Calculated properties

Compound	Theory	B0 [GPa]
B2 ZnTi	GGA-PBEsol	128